When a Zn atom (bonded to 4 O; to 3 O without the defect; 2.66 Å from the defect) at interstitial H (charge +1; as a hydroxyl; nearest metals Zn at 2.7 Å, Zn at 2.7 Å, Zn at 2.7 Å, Zn at 3.5 Å and In at 3.8 Å) in InGaZnO$_{4}$ (amorphous, low density, 5.24 g/cm³) is calculated with r2SCAN meta-GGA (remark: not checked against measurements; a learned potential made the glass; without the cell's charged background, about 0.2 eV higher per unit of positive charge; with the core hole its sign may differ), the Zn 1s BE shift (initial state only) vs. mean Zn BE of the defect-free film is 0.40 eV and the Zn 1s binding energy shift without final-state effects, relative to the same atom in the absence of the defect is 0.20 eV.